Simulation summary

1. Ba2LaIr (space group R3m), Mössbauer hyperfine parameters of 193Ir: DFT-r2SCAN ΔE_Q(Ir) -1.31 mm/s, EFG V_zz (Ir) -8.51 ×10²¹ V/m², (V_xx − V_yy)/V_zz at the Ir site 0.00